## Mg3RuNi2In3 [P-62m]
MACE-MPA-0 (machine-learned potential) results
shear modulus (Hill average): 26.12 GPa
Young's modulus (Hill average): 69.78 GPa
elastic constant C11: 119.3 GPa
elastic constant C12: 57.63 GPa
elastic constant C13: 53.48 GPa
elastic constant C33: 82.58 GPa

## Cd2TiO4 [C2/m]
r2SCAN+rVV10 results
energy of formation: -2.13 eV/atom

## YRuRhAs2 [I-4m2]
WC results
density of states within about 0.2 eV of the Fermi level: 0.454 states/eV per atom

## Ba2LaTaO6 [C2/m], -2% biaxial strain in the (001) plane
DFT (r2SCAN) results
static permittivity: 32.2
measured: unstrained Ba(La0.5Ta0.5)O3 (alloy): static permittivity = 37 (ceramic, microwave)

## WCo2 [Fd-3m], on the lattice of TaCo2
MS0 results
net moment: 1.13 μB/atom

## Ti3Ag [Pm-3n]
DFT (PBEsol) results
lowest optical phonon at the zone centre (negative if imaginary): 125.0 cm⁻¹

## InB3As2Sb2 [C2]
AM05 results
remark: doubtful: it includes the strain energy of another functional's geometry
energy of formation: 0.33 eV/atom

## hexagonal InFeO3 [P63/mmc], at 9 GPa
WC results
remark: not the ground state
net moment: 0.88 μB/atom

## Y3C2 [R-3m]
HSE06+D3(BJ) results
calculated band gap: 0.00 eV

## Pt3Pd3Ag3CdIn2 [Cmm2]
MS-B86bl results
energy of formation: -0.25 eV/atom

## Al3AsSb2 [I-4m2], +1.5% uniaxial strain along [001]
PET-OMat-S+D3(BJ) (machine-learned potential) results
mean lattice thermal conductivity at 300 K: 28.57 W/(m K)
lattice thermal conductivity across the c axis at 300 K: 31.20 W/(m K)
mean lattice thermal conductivity at 300 K with a single isotope of each element: 29.03 W/(m K)

## ordered Ca0.8Sr0.2O [I4/m]
DFT (PBEsol) results
static permittivity: 18.3